Simulation summary

Mg4Cd3Se5Te2 (space group R3m) by SevenNet-l3i5 (machine-learned potential) => atomic volume 23.7 A^3/atom
As2La4NbTe (space group P2/m) by PBEsol => atomic volume 29.4 A^3/atom